Calculations on LiPdGe$_2$ (Pbam) with r2SCAN yield an average volume per atom of 16.0 Å^3/atom.

Calculations on HfGeTe$_3$ (C2/m) with r2SCAN+rVV10 yield an average volume per atom of 30.5 Å^3/atom.

With r2SCAN, we obtain for NiPdZn$_2$ (P4/mmm) an average volume per atom of 12.8 Å^3/atom.

Calculations on Ba$_4$PtP$_2$ (P4/mmm) with PBEsol yield an average volume per atom of 31.9 Å^3/atom.